When aluminum-site germanium neighboring aluminum-site germanium in sapphire (aluminum(III) oxide) (charge -1, spin 1/2, about C1 symmetry, nucleus: O with 3 Al at 1.81 to 1.97 Å and 1 Ge at 1.97 Å, 1.97 Å from the atom with the most spin) is calculated with DD-PBE0 on HSE06 geometries (remark: this charge is never the stable one), the isotropic ¹⁷O hyperfine constant A_iso is -115 MHz, the ¹⁷O dipolar hyperfine coupling T (A∥ = a_iso + 2T) is -18.5 MHz, the eQV_zz/h at the ¹⁷O nucleus is 2.41 MHz and the spin-up minus spin-down electron count in the atom's Voronoi cell is 0.110 electrons.